Simulation summary

BaTiP2S8 (P-3) by HSE06 hybrid DFT -> calculated largest energy gap near the Fermi level 1.566 eV, calculated ε(lowest unoccupied) − ε(highest occupied) 1.566 eV
Ag2AlGaSSe3 (P1) by DFT (PBEsol) -> electron effective mass m* 0.11 m0
SrLa5In4(110) surface (P4/mmm), 5.5 Å film by HSE06 hybrid DFT -> mean density of states in a window of roughly ±0.2 eV centred on E_F 0.693 states/eV per atom
CaPtAs (Pmc21), (110) surface, 11.7 Å film by DFT-LDA (remark: doubtful: it includes the strain energy of another functional's geometry) -> surface energy σ 1.25 J/m^2
TiMo3Ge8 (Pm) by BEEF-vdW (remark: doubtful: it includes the strain energy of another functional's geometry) -> TiGe2–MoGe2 mixing energy (Pnma endmembers as reference) 26.32 meV per atom
Ba5CaSi12 (R3m), middle pair by DFT (PBEsol) (remark: doubtful: the result may have an error that comes from the set-up or the analysis) -> binding energy E_b of the defect pair (negative for attraction) -0.033 eV
LuScNi2Ga4 (Amm2) by HSE06 hybrid DFT -> bulk modulus B 112 GPa
La6Ga2BC (Cm) by r2SCAN meta-GGA -> E_f -0.31 eV atom⁻¹
Sr2Rh3PdGe4 (P-4m2) by BEEF-vdW -> mean density of states in a window of roughly ±0.4 eV centred on E_F 0.622 states/eV per atom
Ga6AlP4As3 (Imm2), tin replacing phosphorus (site 2 of 4), 1 in 8 by DFT (PBEsol) -> calculated largest energy gap near the Fermi level 0.583 eV, calculated ε(lowest unoccupied) − ε(highest occupied) 0.000 eV
thortveitite-type Sc2Ge2O7, manganese replacing germanium, 1 in 6 by DFT (PBEsol) -> net spin magnetisation per cell 3 μ_B, largest on-site spin moment 2.284 μ_B
Y3LuAs2SbBi (Pm) by r2SCAN meta-GGA -> E_f -1.49 eV atom⁻¹
Ti2GeSi3 (Pmm2) by DFT (PBEsol) -> atomic volume 14.3 Å³/atom
Ca2Au2Mg3ZnGa2 (C2) by r2SCAN meta-GGA -> θ_D from elastic constants 283.8 K
SrNiCu2 (R-3m), (11-20) surface, 8.2 Å film by r2SCAN meta-GGA -> mean density of states in a window of roughly ±0.2 eV centred on E_F 0.502 states/eV per atom
V6RuPd (Pm-3), neutral ruthenium-on-vanadium antisite, 32-atom cell, from the pure elements by MACE-MPA-0 (machine-learned potential) -> E_form 0.04 eV
SrPtAuSn2, (100) film, about 9 Å thick (on the ordered crystal's own axes) by WC (remark: doubtful) -> mean density of states in a window of roughly ±0.2 eV centred on E_F 0.514 states/eV per atom
Ti2Ag (I4/mmm), lead replacing silver, 1 in 9 by optPBE-vdW -> substitution energy E_sub 0.33 eV
Sr5Pt2Sn (Fmmm), silver replacing platinum, 1 in 8 by HSE06 hybrid DFT -> substitution energy E_sub 1.61 eV
Sn2SiGeO6 (C2/m) by rev-vdW-DF2 (remark: doubtful) -> hole conductivity effective mass (directional harmonic mean) 0.471 m0
In5As2Sb3 (Cm) by r2SCAN meta-GGA -> E_f -0.29 eV atom⁻¹
Rb3O4F(100) surface (I4/mmm), 8.1 Å film by r²SCAN+D3(BJ) -> work function φ 3.73 eV
Ba6Ge2O (P2_1/c), chlorine replacing oxygen, 1 in 4 by HISS -> net spin magnetisation per cell 1 μ_B, largest on-site spin moment 0.037 μ_B
La2Ir3RhSi4 (P-4m2), neutral Ir-on-Rh antisite, 40-atom cell, from the pure elements by AM05 (remark: doubtful: it includes the strain energy of another functional's geometry) -> E_form 0.09 eV